Calculated properties

[RPBE on r2SCAN geometries] ScAl (Pm-3m), Au migration by the vacancy mechanism, on Sc's site, paired with a vacancy of Sc (remark: not checked against measurements): solute-vacancy binding energy (positive if they attract) = 0.13 eV
[PBEsol on r2SCAN geometries] Al₃Ru₂ (I4/mmm), vacancy-assisted In migration, on Al's site, paired with a vacancy of Al (remark: not checked against measurements): solute-vacancy binding energy (positive if they attract) = 0.23 eV
[r²SCAN] Ni2Al3 (P-3m1), Cd migration by the vacancy mechanism, on Al's site, paired with a vacancy of Al (remark: not checked against measurements; the host rearranges differently round the pair and the lone vacancy; in the lowest pair an atom of Ni has filled the Al vacancy and left its own site empty): solute-vacancy binding energy (positive if they attract) = 0.35 eV
[optB86b-vdW on r2SCAN geometries] NV (P6̄m2), vacancy-assisted Ir migration, on V's site, paired with a vacancy of V (remark: not checked against measurements): solute-vacancy binding energy (positive if they attract) = 0.78 eV
[PBEsol on r2SCAN geometries] NZr (Fm3̄m), vacancy-assisted Y migration, on Zr's site, paired with a vacancy of Zr (remark: not checked against measurements): solute-vacancy binding energy (positive if they attract) = 0.03 eV
[RPBE on r2SCAN geometries] AlRu (Pm3̄m), vacancy-assisted Si migration, starting from Si on Ru's site and a vacancy of Ru, whose lowest pair has Si moved to Al's site (remark: not checked against measurements; the host rearranges differently round the pair and the lone vacancy): solute-vacancy binding energy (positive if they attract) = 1.13 eV
[r²SCAN] AlRh (Pm3̄m), vacancy-assisted W migration, on Al's site, paired with a vacancy of Al (remark: not checked against measurements): solute-vacancy binding energy (positive if they attract) = 0.33 eV
[PBEsol on r2SCAN geometries] MoSi2 (I4/mmm), K migration by the vacancy mechanism, on Si's site, paired with a vacancy of Si (remark: not checked against measurements; may not be converged with the cell's size): solute-vacancy binding energy (positive if they attract) = 1.17 eV
[RPBE on r2SCAN geometries] Ti (P63/mmc), Os migration by the vacancy mechanism, on Ti's site, paired with a vacancy of Ti (remark: not checked against measurements): solute-vacancy binding energy (positive if they attract) = 0.27 eV
[RPBE on r2SCAN geometries] HfC (Fm-3m), Ag migration by the vacancy mechanism, on Hf's site, paired with a vacancy of Hf (remark: not checked against measurements): solute-vacancy binding energy (positive if they attract) = 3.03 eV
[optB86b-vdW on r2SCAN geometries] CTa (Fm3̄m), vacancy-assisted Fe migration, on Ta's site, paired with a vacancy of Ta (remark: not checked against measurements): solute-vacancy binding energy (positive if they attract) = -0.06 eV
[r²SCAN] CTi (Fm3̄m), vacancy-assisted Rh migration, on Ti's site, paired with a vacancy of Ti (remark: not checked against measurements): solute-vacancy binding energy (positive if they attract) = 0.87 eV
[optB86b-vdW on r2SCAN geometries] Pd₂Si (P6̄2m), vacancy-assisted Bi migration, on Pd's site, paired with a vacancy of Pd (remark: not checked against measurements; the host rearranges differently round the pair and the lone vacancy): solute-vacancy binding energy (positive if they attract) = 0.51 eV
[r²SCAN] IrSi (Pnma), vacancy-assisted Y migration, on Ir's site, paired with a vacancy of Ir, axes b < a < c (remark: not checked against measurements; the host rearranges differently round the pair and the lone vacancy; in the lowest pair an atom of Si has filled the Ir vacancy and left its own site empty): solute-vacancy binding energy (positive if they attract) = 0.76 eV
[r²SCAN] Al₃Nb (I4/mmm), vacancy-assisted Au migration, on Al's site, paired with a vacancy of Al (remark: not checked against measurements): solute-vacancy binding energy (positive if they attract) = -0.15 eV
[optB86b-vdW on r2SCAN geometries] Si₂Zr (Cmcm), vacancy-assisted Os migration, on Zr's site, paired with a vacancy of Zr, axes c < a < b (remark: not checked against measurements): solute-vacancy binding energy (positive if they attract) = 0.01 eV
[PBEsol on r2SCAN geometries] NTi (Fm3̄m), vacancy-assisted Ir migration, on N's site, paired with a vacancy of N (remark: not checked against measurements): solute-vacancy binding energy (positive if they attract) = 0.05 eV
[RPBE on r2SCAN geometries] CoSi₂ (Fm3̄m), vacancy-assisted Zn migration, on Si's site, paired with a vacancy of Si (remark: not checked against measurements; a structure wasn't relaxed in its final electronic state): solute-vacancy binding energy (positive if they attract) = 0.12 eV
[optB86b-vdW on r2SCAN geometries] RuSi (Pm3̄m), vacancy-assisted Os migration, on Ru's site, paired with a vacancy of Ru (remark: not checked against measurements): solute-vacancy binding energy (positive if they attract) = 0.05 eV